First-principles data

1. Cd$_2$Be$_2$SSe$_3$ (space group P3m1, no. 156): DFT-r2SCAN directional harmonic mean hole mass ⟨1/m$_h$*⟩⁻¹ 0.440 mₑ
2. BaPdZnIn (space group R3m, no. 160): PET-OMAD-S (machine-learned potential) bulk modulus 47 GPa
3. LiAgIn2S4 (space group I-4): DFT-PBEsol (remark: without LO-TO splitting) highest-frequency Γ mode without LO–TO splitting 361 cm⁻¹
4. MgZn3Se2STe (space group Pm): PET-MAD-S 1.6 (machine-learned potential) G$_{VRH}$ 25.47 GPa, Hill-averaged Young's modulus 66.30 GPa, highest zone-center phonon frequency of the computed cell 316.8 cm⁻¹, ΔH$_{mix}$ relative to MgZn$_3$Se$_3$Te (Amm2) and MgZn$_3$S$_3$Te (Amm2) 7.924 meV atom⁻¹, isotropic Poisson ratio (VRH) 0.302, longitudinal sound velocity v$_l$ (polycrystalline) 4.406 km s⁻¹